DFT results

crystal	case	theory	remark	E$_{seg}$ relative to a substitutional site in bulk Mo (negative if bound) [eV]
Ge segregant at the Ti-terminated Mo(110)/TiN(111) coincidence interface	substitution at the most compressed Mo site, coverage one solute per 0.98 nm², 14 and 13 surface cells matched, relative rotation 0.8°, TiN strained 0.2% and -2.7%	DFT (r2SCAN)	not checked against measurements; an idealized interface, with no sites tried inside the TiN	0.10
Ga impurity at the Σ9 (221)[1-10] symmetric tilt grain boundary in body-centered cubic Mo	solute on the Mo site 2.3 Å away from the interface plane, boundary area of 0.89 nm² per solute atom	DFT (r2SCAN)	this method missed its lab check	-0.40